Computed values

hexagonal BN, nitrogen on the boron site (NB), at the measured lattice, charge +1, spin 1/2, about D3h symmetry, nucleus: B with 3 N at 1.45 Å, 3.63 Å from the atom with the most spin, mean of 6 alike by DFT-HSE06 => CQ(¹¹B) 3.71 MHz, electric field gradient asymmetry parameter 0.01, local spin population from Voronoi analysis 0.001 electrons
periclase (MgO), boron-for-magnesium substitution adjacent to a sodium-for-magnesium substitution (BMg–NaMg), charge -1, spin 1/2, about Cs symmetry, nucleus: B with 3 O at 1.52 to 1.57 Å, 2 Mg at 2.53 Å and 1 Na at 2.56 Å, part of the defect and with the most spin by r2SCAN on HSE06 geometries => CQ(¹¹B) -1.44 MHz, local spin population from Voronoi analysis 0.640 electrons